Calculated properties

With GGA-PBEsol, we obtain for the Ge_As defect in YFe₄As₂ (yttrium iron arsenide) in No. 136 (1 of 8 replaced) a density of electronic states g(E) within roughly 0.4 eV on either side of the Fermi level of 1.032 states/eV per atom, a degree of spin polarisation around E_F of -10.97 % and a largest on-site spin moment of 0.909 Bohr magnetons. With HSE06, we obtain for intermetallic V₂Pd in No. 69 a calculated band-gap energy of 0.00 eV.